{"formula": "alpha-Al2O3", "sg": "#167", "case": "Ga-C pair (Ga_Al–C_Al), charge +3, spin 1, about C1 symmetry, nucleus: Al with 6 O at 1.83 to 2.00 Å, 3.26 Å from the atom with the most spin", "xc": "r2SCAN on HSE06 geometries", "remark": "the isotropic part lacks core polarization", "isotropic ²⁷Al hyperfine coupling a [MHz]": -13.0, "axial ²⁷Al hyperfine coupling b (A∥ = a + 2b) [MHz]": 0.50}
{"formula": "2H-AlN", "case": "Zn-Zn pair (Zn_Al–Zn_Al), charge 0, spin 1, about Cs symmetry, nucleus: Al with 4 N at 1.87 to 1.90 Å, 2.91 Å from the atom with the most spin", "xc": "r2SCAN on HSE06 geometries", "remark": "sensitive to the k-mesh; the isotropic part lacks core polarization", "isotropic ²⁷Al hyperfine coupling a [MHz]": -9.68, "axial ²⁷Al hyperfine coupling b (A∥ = a + 2b) [MHz]": 0.30}
{"formula": "argutite (GeO2)", "case": "Si-Al pair (Si_Ge–Al_Ge), charge 0, spin 1/2, about Cs symmetry, nucleus: Al with 6 O at 1.84 to 2.01 Å, part of the defect, 2.01 Å from the atom with the most spin", "xc": "DD-PBE0 on HSE06 geometries", "remark": "the isotropic part lacks core polarization", "isotropic ²⁷Al hyperfine coupling a [MHz]": -12.6, "axial ²⁷Al hyperfine coupling b (A∥ = a + 2b) [MHz]": 0.91}